Q: What does TASK give for SrPtCl6 in R-3m (remark: doubtful)?
A: The effective mass of electrons is 0.44 m₀.

Q: What does v2-sregTM give for trigonal TlMgSbBr6 in P312 (at 2 GPa)?
A: The effective mass of electrons is 1.02 m₀.

Q: What does PBEsol give for rhombohedral Al7P2AsSb4 in R3m (remark: doubtful: the gap is so narrow that the bands may be inverted)?
A: The effective mass of electrons is 0.13 m₀.

Q: What does r2SCAN give for orthorhombic Cu2MnZrS4 in Fmm2?
A: The effective mass of electrons is 0.62 m₀.

Task: estimate the PBEsol result for rhombohedral GaAl4P4As in R3m (+2.4% shear strain between [0001] and [11-20]).
Answer: effective mass of electrons 0.33 m₀

Task: estimate the r²SCAN+D3(BJ) result for orthorhombic SNF3 in Pnma.
Answer: effective mass of electrons 0.82 m₀

Q: What does WC give for Ge6SSeTe4 in P-3m1 (remark: doubtful: the gap is so narrow that the bands may be inverted)?
A: The effective mass of electrons is 0.09 m₀.

Q: What does PBEsol give for cubic calcium fluoride in Fm-3m (+1% uniaxial strain along [111], other dimensions held)?
A: The effective mass of electrons is 0.55 m₀.

Q: What does PBEsol give for rhombohedral ordered CdSe0.125Te0.875 in R3m?
A: The effective mass of electrons is 0.05 m₀.

Task: estimate the r2SCAN result for monoclinic Pb5ZnSe6 in C2/m (remark: doubtful).
Answer: effective mass of electrons 0.18 m₀

Q: What does rVV10 give for C16H11N3 in P-1?
A: The effective mass of electrons is 5.42 m₀.

Q: What does GLLB-SC give for trigonal H2Ca2O3 in P-3m1?
A: The effective mass of electrons is 0.58 m₀.